RPBE gives Al at the coincidence interface of Rh(111) with Al-terminated α-Al2O3(0001) (areal solute density 1/0.75 nm⁻², commensurate 3:1 surface cells, θ = 30°, ε(Al2O3) = -2.2%, -2.2%) (remark: not checked against measurements; an idealized interface, with no sites tried inside the Al2O3; the cell's two interfaces act on each other across the thin layer) a segregation energy from a substitutional site in bulk Rh (negative if bound) (most stable site) of -0.36 eV.

r2SCAN gives the 16 non-hydroxyl O atoms (those within 4 Å of the defect) at interstitial H (charge +1; as a hydroxyl; nearest metals Ga at 2.4 Å, Zn at 2.5 Å, Zn at 2.5 Å, Zn at 2.6 Å and Zn at 2.8 Å) in a-GaZnO (Ga:Zn = 1:2) (remark: not checked against measurements; a learned potential made the glass; includes a lasting rearrangement of the glass; without the cell's charged background, about 0.2 eV higher per unit of positive charge) a mean initial-state O 1s binding-energy shift (relative to the same atoms without the defect) of 0.11 eV.

r2SCAN+rVV10 gives the reaction WCl5 → WCl4* + Cl* (dissociative adsorption) on Ru(0001) clean surface (1.01 nm² simulation cell) a zero-point correction to the activation barrier (from the adsorbed state) of -0.01 eV, a zero-point correction to the transition-state energy (relative to the separated reactants) of 0.01 eV and a zero-point correction to the adsorption energy before reaction of 0.03 eV.

PBEsol gives interstitial C at the RuAl(110)/Ti-terminated TiN(111) interface (areal solute density 1/1.64 nm⁻², commensurate 13:21 surface cells, θ = 11.3°, ε(TiN) = 1.7%, -1.2%) (remark: the same calculation in r2SCAN missed its lab check; an idealized interface, with no sites tried inside the TiN; the conductor would break within itself first) a Rice-Wang change in the work of separation per solute atom (negative if embrittling) (solute on the TiN fracture surface) of 0.76 eV.

HSE06 on r2SCAN geometries gives a Ga atom (bonded to 4 O; 3.93 Å from the defect) at interstitial H (charge +1; as a hydroxyl; nearest metals Zn at 2.4 Å, Ga at 2.6 Å, Ga at 2.6 Å, In at 3.1 Å and Zn at 3.2 Å) in low-density a-InGaZnO4 (ρ = 5.53 g/cm³) (remark: such values missed their lab check; a learned potential made the glass) a quadrupole coupling C_Q of ⁷¹Ga of -16.6 MHz.

HSE06 ΔSCF on r2SCAN+rVV10 geometries gives an F atom (in a molecule with no bond to the surface; bonded to H; accepting an H bond from N, donating an H bond to N) of intact adsorbed HF on β-Si3N4(0001) (6.0 NH2/nm², 6.0 NH/nm²) (coverage 0.67 × 10¹⁴ cm⁻²) (remark: its lab check passed, but had no case like this) a core-level F 1s binding energy (from the vacuum level of the adsorbate-free surface, calibrated to one measured line) of 688.86 eV.

HSE06 gives an As dopant on an Al site in corundum (alumina) (ground-state structure at each charge state q) (remark: not checked against measurements) a lowest principal value of the elastic dipole (positive if it expands the crystal) (charge 0) of 11.7 eV, a middle principal value of the elastic dipole (positive if it expands the crystal) (charge 0) of 16.7 eV and a highest principal value of the elastic dipole (positive if it expands the crystal) (charge 0) of 16.7 eV.

RPBE ΔSCF on r2SCAN+rVV10 geometries predicts that an N atom (bonded to 2 C and Hf, and to Mo of the surface) of intact adsorbed Hf(NMe2)4 on 0.5 ML O(3-fold hollow)/Mo(110)-(2×1) (coverage 0.89 × 10¹⁴ cm⁻²) (remark: its lab check passed, but had no case like this; partly dissociated, with a bond stretched by over 18%; at best metastable, as a reacted form is lower) has a core-level N 1s binding energy (from the Fermi level, calibrated to one measured line) of 398.24 eV.

PBE0-D3(BJ)//ωB97X-D3(BJ) predicts that the gas-phase ion-pair formation e⁻ + Ni(MeCp)(OH) → Ni(OH)⁺ + MeCp⁻ + e⁻ (remark: not checked against measurements) has a thermochemical threshold energy at 0 K of 10.18 eV.

r2SCAN predicts that an O atom (bonded to 1 In and 2 Zn; 3.98 Å from the defect) at interstitial H (charge -1; as H on metal; nearest metals Zn at 1.6 Å, In at 2.0 Å, In at 3.3 Å, Ga at 3.4 Å and In at 3.6 Å) in a-In–Ga–Zn–O with cation ratio In:Ga:Zn = 2:2:1 (remark: such values missed their lab check; a learned potential made the glass; usually not the lowest form at this charge; includes a lasting rearrangement of the glass) has a quadrupole coupling C_Q of ¹⁷O of 4.82 MHz and a field-gradient asymmetry η of 0.26.

r2SCAN+rVV10 predicts that the etch step (*Ge)(*GeF)(*Si)SiF + HF(g) → (*GeF)(*Si)SiF2 + *GeH (HF breaking the Si-Ge back bond) on F-terminated Si0.5Ge0.5(100)-(2×1) with one F per dimer atom (central Si, starting bonds to F/Si/Ge/Ge = 1.59/2.35/2.39/2.47 Å, dissociation of the 2.39 Å bond, 1.22 nm² per cell) (remark: not checked against measurements; one random arrangement of the alloy) has an adsorption energy before reaction (negative if bound) of -0.57 eV and a reaction energy (from the separated reactants to the product) of -0.67 eV.

r2SCAN on HSE06 geometries predicts that interstitial O in α-quartz silica (charge +1, spin 1/2, about C1 symmetry, nucleus: Si with 4 O at 1.60 to 1.63 Å, 4.03 Å from the atom with the most spin) has a net spin on the atom (in its Voronoi cell) of 0.000 electrons.

r2SCAN + a Boltzmann size-effect model predicts that LuPd2Si2 (lutetium palladium silicide) (I4/mmm) ((100) single crystal, in-plane transport perpendicular to [010], fully diffuse surface scattering (p = 0)) (remark: not checked against measurements; its bulk resistivity comes from a calculation that missed its lab check) has a square-wire resistivity at 295 K (5 nm wide) of 20.9 μΩ cm, a square-wire resistivity at 295 K (10 nm wide) of 15.0 μΩ cm and a square-wire resistivity at 295 K (20 nm wide) of 12.0 μΩ cm.

ωB97X-D3(BJ) predicts that the SnCl4 + N2H4 → Sn(NH2NH)Cl3 + HCl protolysis transition state in the gas phase (on the singlet surface) has a Sn-Cl distance (breaking bond) of 3.12 Å, a Sn-Cl Mayer bond order (breaking bond) of 0.24, a H-N distance (breaking bond) of 1.48 Å, a H-N Mayer bond order (breaking bond) of 0.22, a Sn-N distance (forming bond) of 2.06 Å and a Sn-N Mayer bond order (forming bond) of 0.93.

optB88-vdW//rev-vdW-DF2 predicts that Rh(C2H5)F on the mixed aluminum/rhodium-terminated RhAl (110) surface (remark: the same calculation in rev-vdW-DF2 missed its lab check) has a formation energy (against Rh(s), CH4(g), HF(g) and H2(g)) of 1.14 eV.

LAK on r2SCAN geometries gives an O atom (bonded to 1 Ga and 3 Zn; to 1 Ga and 2 Zn without the defect; 3.92 Å from the defect) at interstitial H (charge -1; as a hydroxyl; nearest metals Zn at 2.5 Å, Ga at 2.6 Å, Zn at 2.6 Å, Zn at 2.6 Å and Zn at 2.6 Å) in amorphous Ga-Zn oxide (Ga:Zn = 1:1) (remark: such values missed their lab check; a learned potential made the glass; it may ionize in a larger cell; metals trap two of the electrons, and in HSE06 such forms are almost never as stable as charge +1; includes a lasting rearrangement of the glass) a quadrupole coupling C_Q of ¹⁷O of -4.07 MHz.

RPBE on r2SCAN+rVV10 geometries gives a short-circuited TiN(111)/Hf0.5Zr0.5O2(001)/TiN(111) capacitor with a polar Pca2_1 film and Ti-terminated electrodes (8 cation planes thick, ordered alloy, rock-salt TiN strained to fit the film, abrupt single-domain model, polarization counted from cubic fluorite, with 1/2 O removed for each outermost cation at its top interface, polarized away from the top interface) (remark: not checked against measurements; the film became distorted at an interface; the reference film became distorted at an interface; includes any change in the interface's reconstruction) an energy change from the stoichiometric interface (relative to O2 at 0 K, uncorrected) of 4.75 eV per O removed.

r2SCAN predicts that an In atom (bonded to 5 O; to 6 O without the defect; 2.68 Å from the defect) at an O vacancy holding one H (charge +1; as H on metal; the missing O was bonded to 2 In and 2 Ga; nearest metals Ga at 2.0 Å, In at 2.1 Å, Ga at 2.3 Å, In at 2.7 Å and Ga at 3.3 Å) in amorphous In-Ga oxide (In:Ga = 3:1) (remark: not checked against measurements; a learned potential made the glass; without the cell's charged background, about 0.2 eV higher per unit of positive charge; with the core hole its sign may differ) has an initial-state In 1s binding-energy shift (relative to its element's mean in the defect-free film) of 0.11 eV and an initial-state In 1s binding-energy shift (relative to the same atom without the defect) of 0.07 eV.

HSE06 predicts that an Al–N defect pair (Al_Hf–N_O) in monoclinic hafnium oxide (P2_1/c) (charge -1, spin 1/2, on the O site with 3 Hf at a mean 2.08 Å, about C1 symmetry, nucleus: O with 3 Hf at 2.03 to 2.14 Å, 2.95 Å from the atom with the most spin) (remark: this charge is never the stable one) has a principal ¹⁷O hyperfine value (smallest in size) of -1.54 MHz, a principal ¹⁷O hyperfine value (middle in size) of -1.79 MHz, a principal ¹⁷O hyperfine value (largest in size) of -12.3 MHz and a core-polarization part of the isotropic ¹⁷O hyperfine coupling of 2.80 MHz.

optB86b-vdW on r2SCAN geometries predicts that vacancy-assisted Si migration in ditantalum nitride (P-31m) (substitutional on the Ta site, paired with a Ta vacancy, chemical potentials limited by the elemental phases or spontaneous vacancy formation, competing compounds neglected) (remark: the same calculation in r2SCAN missed its lab check; diffusion in real samples may be far faster) has an activation energy of diffusion with equilibrium vacancies (Ta-rich) of 5.06 eV and an activation energy of diffusion with equilibrium vacancies (N-rich) of 3.51 eV.

HISS + transition-state theory with r2SCAN prefactors predicts that O vacancy in amorphous In–Ga–Zn–O with a cation ratio In:Ga:Zn of 2:3:1 (sample #5, 174 atoms) (remark: a learned potential made the glass; not checked against measurements) has a log10 of the defect's diffusivity in cm²/s (at 100 °C, Fermi level at the conduction band minimum, with trapping at charge 0) of -24.1, a log10 of the defect's diffusivity in cm²/s (at 200 °C, Fermi level at the conduction band minimum, with trapping at charge 0) of -19.2, a log10 of the defect's diffusivity in cm²/s (at 300 °C, Fermi level at the conduction band minimum, with trapping at charge 0) of -16.1 and a log10 of the defect's diffusivity in cm²/s (at 400 °C, Fermi level at the conduction band minimum, with trapping at charge 0) of -13.9.

RPBE on r2SCAN+rVV10 geometries predicts that Rh adatom on free-standing single-layer 1H-MoS2 under 4% biaxial tensile strain, with one S vacancy in the top face and one in the bottom face as close as possible (remark: the same calculation in r2SCAN+rVV10 missed its lab check) has a binding energy (at its deepest site, against the free atom, positive if bound) of 4.07 eV and an energy relative to an adatom on the pristine sheet (at its deepest site) of -1.47 eV.

LDA gives La-doped polar orthorhombic Hf0.5Zr0.5O2 (Pca2₁) with La on 6.25% of cation sites and charge-compensating vacancies on 1.56% of O sites (film orientation (111), biaxial strain -2%, one Hf15Zr15La2O63 SQS, switching path: uniform, via tetragonal) (remark: not checked against measurements) a switching barrier of 53.6 meV per formula unit, an energy of the reversed state relative to the start, with the dopants left in place of 47.4 meV per formula unit and a spontaneous polarization (half the charge switched along c) of 50.3 μC/cm².

ωB97X-D3(BJ) gives gaseous CrOBr2 (name: dibromooxochromium) a harmonic wavenumber (mode 1 of 6 in ascending order) of 80 cm-1, a harmonic wavenumber (mode 2 of 6 in ascending order) of 123 cm-1, a harmonic wavenumber (mode 3 of 6 in ascending order) of 195 cm-1, a harmonic wavenumber (mode 4 of 6 in ascending order) of 291 cm-1, a harmonic wavenumber (mode 5 of 6 in ascending order) of 418 cm-1 and a harmonic wavenumber (mode 6 of 6 in ascending order) of 1149 cm-1.

a collision-limit estimate on ωB97M-V//PBE0-D3(BJ) predicts that the gas-phase reaction TiCl2(NMe2)2 → TiCl2(NMe2) + NMe2 (remark: not checked against measurements; unsure, as CCSD(T) disagrees) has a log10 of an upper bound on the high-pressure rate constant in s⁻¹ (200 °C) of -12.5, a log10 of an upper bound on the high-pressure rate constant in s⁻¹ (300 °C) of -7.0 and a log10 of an upper bound on the high-pressure rate constant in s⁻¹ (400 °C) of -3.1.

HSE06 ΔSCF on r2SCAN geometries predicts that an In atom (neighbours O at 2.07, 2.08 and 2.12 Å; H at 1.76 Å; nearest metal Ga at 3.28 Å; 1.76 Å from the defect) at an O vacancy holding two H (charge +2; as one H on metal and a hydroxyl; the missing O was bonded to 2 In and 1 Ga; nearest metals In at 2.1 Å, In at 2.4 Å, Ga at 2.4 Å, Ga at 3.2 Å and Zn at 3.5 Å) in a-In–Ga–Zn–O with cation ratio In:Ga:Zn = 3:1:2 (remark: not checked against measurements; a learned potential made the glass; without the cell's charged background, about 0.2 eV higher per unit of positive charge) has a core-level In 3d binding-energy shift (relative to its element's mean in the defect-free film) of 0.50 eV.

CCSD(T)//ωB97X-D3(BJ) gives the gas-phase dissociative electron attachment e⁻ + Mo(CNMe) → Mo + CNMe⁻ (as loosely held pieces) (CNMe: methyl isocyanide) (remark: not checked against measurements; a ground state's spin is unsure) a thermochemical threshold energy at 0 K of 0.76 eV.

RPBE on rescaled r2SCAN geometries predicts that a free-standing 0.45 nm diameter [100] nanowire of copper (Fm-3m) (5-atom repeat unit) has a density of states at the Fermi level of 0.316 states/(eV atom).

PBEsol on rescaled r2SCAN geometries predicts that osmium (P6_3/mmc) has a bulk density of states at the Fermi level of 0.590 states/(eV atom).

In experiments on Al3Ta (phase not stated), the work function is 3 eV (1500 K, approximate). optB88-vdW//rev-vdW-DF2 predicts that the (211) surface of Al3Ta (I4/mmm) (outer planes as cut: Al/Ta/Al/Al at depths of 0.0/0.4/0.8/1.3 Å, axes: 3.8 × 3.8 × 8.6 Å) (remark: not checked against measurements) has a work function of 4.13 eV.

r2SCAN predicts that an O atom (bonded to 4 In; 3.81 Å from the defect) at interstitial H (charge +1; as a hydroxyl; nearest metals In at 2.6 Å, Zn at 2.6 Å, In at 2.7 Å, In at 2.9 Å and In at 3.0 Å) in a-InZnO (In:Zn = 1:1) (remark: such values missed their lab check; a learned potential made the glass; includes a lasting rearrangement of the glass) has a quadrupole coupling C_Q of ¹⁷O of 2.49 MHz and a field-gradient asymmetry η of 0.83.

RPBE predicts that the C11b WSi2(110) / 7.1 O atoms per nm² / C11b WSi2(110) junction (listed from the bottom up, close-packed rows parallel) (remark: the same calculation in r2SCAN missed its lab check; an idealized interface; a lower structure may exist) has a work of separation (at the weakest cut) of 1.55 J/m².